crystal; system; theory; remark; quadrupole coupling constant C_Q of ¹¹⁵In [MHz]; asymmetry parameter of the nuclear quadrupole interaction
amorphous form of InGaZnO4; "In atom (bonded to 5 O; to 6 O without the defect; 2.54 Å from the defect) at an O vacancy (charge 0; the missing O was bonded to 1 In, 1 Ga and 1 Zn; nearest metals Zn at 1.7 Å, Ga at 1.7 Å, In at 2.5 Å, Ga at 2.6 Å and In at 2.9 Å)"; r2SCAN; "such values missed their lab check, which had only other elements; a learned potential made the glass; includes a lasting rearrangement of the glass"; 216; 0.38